First-principles data

With DFT-r2SCAN, we obtain for B2 TiIr an unscreened Drude plasma energy of 5.46 eV, a lowest bulk plasmon energy of 11.72 eV, a solar absorptance at zero transmittance of 44 %, a visible light transmittance of a 10 nm film of 22 % and a mean imaginary dielectric constant ε₂ due to interband transitions at wavelengths of 800 to 2500 nm of 27.
With DFT-r2SCAN, we obtain for La2Rh3GaSi4 (P-4m2) a real dielectric function ε_1(633 nm) of -1.2 and an imaginary part of the dielectric function at 633 nm of 15.
Calculations on ScRhGa3 (Pm-3m) with DFT-r2SCAN yield a formation energy of -0.7 eV atom⁻¹.
With DFT-r2SCAN, we obtain for RhGeS (P21) an average electron effective mass of 1.70 m_0.
Calculations on thulium (R-3m) with DFT-r2SCAN yield an imaginary part of the dielectric constant due to interband transitions at 0.5 eV of 48, an imaginary part of the dielectric constant due to interband transitions at 0.75 eV of 33, an imaginary part of the dielectric constant due to interband transitions at 1 eV of 25, an imaginary part of the dielectric constant due to interband transitions at 1.25 eV of 23, an imaginary part of the dielectric constant due to interband transitions at 1.5 eV of 24 and an imaginary part of the dielectric constant due to interband transitions at 2 eV of 19.
Calculations on FrCeCdSe3 (Cmcm) with r²SCAN+rVV10 yield an electron density-of-states effective mass of 24 m_0, an effective density of states in the conduction band at 300 K of 2.9e+21 cm^-3, an energy separation to the next conduction band of the same spin of 0.00 eV, a hole density-of-states effective mass of 29 m_0, a hole effective density of states (Nv) at 300 K of 4e+21 cm^-3 and an energy separation to the next valence band of the same spin of 0.00 eV.
Calculations on K3Tl3MgBr8 (R-3m) with r²SCAN+rVV10 yield an electron density-of-states effective mass of 2.7 m_0, an effective density of states in the conduction band at 300 K of 1.1e+20 cm^-3, an energy separation between the two lowest conduction bands of 0.00 eV, a m_h of 1.1 m_0, a hole density-of-states effective mass of 1.2 m_0 and a hole effective density of states (Nv) at 300 K of 3.2e+19 cm^-3.
Calculations on EuYPd2 (Amm2) with DFT-r2SCAN yield a g(E_F) of 0.68 per eV per atom.